With ωB97X-D3(BJ), we obtain for the gas-phase MoF5 + SiH(CH3)3 ligand-exchange product complex before dissociation into MoHF4 and SiF(CH3)3 (doublet) a length of the Mo–F bond that is cleaved in the reaction of 2.32 Å, a Mayer bond order of the reaction's scissile Mo–F bond of 0.20, a length of the Si–H bond that is cleaved in the reaction of 3.36 Å, a Mayer bond order of the reaction's scissile Si–H bond of 0.00, a distance between the Mo and H atoms that become bonded in the reaction of 1.66 Å and a Mayer bond order of the Mo–H bond formed in the reaction of 0.96.